DFT results

Crystal  Symmetry  Functional  Remark  Calculated band gap on the k-point mesh, which may exceed the true gap (0 if below 0.1 eV) [eV]
hexagonal GaCoDy3Se7  No. 173  PBE  4f levels left out  0.00